At the DD-PBE0 on HSE06 geometries level, substitutional Os on the Zr site (OsZr) in baddeleyite (ZrO2) (charge -1, spin 1/2, about C1 symmetry, nucleus: Zr with 7 O at 2.06 to 2.26 Å, 3.19 Å from the atom with the most spin) (remark: hardly checked against measurements for such a metal; the isotropic part is numerically unsure by about 3 MHz; the isotropic part lacks core polarization) shows an isotropic ⁹¹Zr hyperfine coupling a of -12.9 MHz.